Ni2CoCuSn4 in P-3m1 / MACE-MPA-0 (machine-learned potential) / bulk elastic modulus 101 GPa
Ca3Cr2O7 in I4/mmm / CHGNet 0.3.0 (machine-learned potential) (remark: not the ground state) / bulk elastic modulus 122 GPa
ordered Mg0.5Hg0.5Se0.5Te0.5 in Pmm2 / PET-MAD-S 1.6 (machine-learned potential) / bulk elastic modulus 42 GPa
AgPdNiGa in Pmmm / DFT-PBEsol (remark: doubtful: it relaxed to a cell whose proportions differ from the given one's by over 8%) / bulk elastic modulus 167 GPa
Hg5ZnS2Te4 in P3m1 / SOGGA / bulk elastic modulus 49 GPa
ZnIn2PbAs4 in I-42m / DFT-r2SCAN (remark: doubtful: differences from other cells or methods may come from unequal k-meshes, smearings or other settings) / bulk elastic modulus 57 GPa
NiAuSn4 in P4/mmm / PET-OMat-S (machine-learned potential) / bulk elastic modulus 68 GPa
K2LiCrH6 in P-3m1 / DFT-PBEsol / bulk elastic modulus 17 GPa